First-principles data

| compound | system | method | remark | result |
|---|---|---|---|---|
| aqueous-phase conversion of Ge(OH)3(OGeF(OH)2) and H3PO4 into P(O)(OH)2(OGeF(OH)2) and Ge(OH)4 | 1 molar in pure water, molecules treated as undissociated, explicit solvent omitted | ωB97M-V/C-PCM//B3LYP-D4 | checked against only a few measurements | Gibbs energy of reaction at 25 °C 5.7 kJ/mol |
| gas-phase dissociative electron attachment e⁻ + SiMe2I2 → SiMeI2⁻ + CH3 | - | CCSD(T)//ωB97X-D3(BJ) | not checked against measurements | thermochemical threshold energy at 0 K 1.13 eV |
| wurtzite Al0.67Sc0.33N with Ga on 16.7% of the cation sites | (0001) film at -3% biaxial strain, one quasi-random Al24Sc16Ga8N48 cell, lowest unconstrained path found for polarization reversal in 48 formula units | r2SCAN+rVV10 | not checked against measurements | switching barrier 80.2 meV per formula unit |
| clean Ir(111) | F atom (bonded to C; one of 2 alike) of intact adsorbed CF2, 0.98 nm⁻² coverage | PBEsol ΔSCF on r2SCAN+rVV10 geometries | not checked against measurements | core-level F 1s binding-energy shift (relative to F bonded to C in gaseous CF2, after adding the adsorbate-free surface's work function) -4.49 eV |